Crystal, Symmetry, Theory, Calculated E_gap [eV]
Ta2WNbC2, Pm, HISS, 0.00
CaMgS2O8, No. 148, PBE0+SOC, 8.97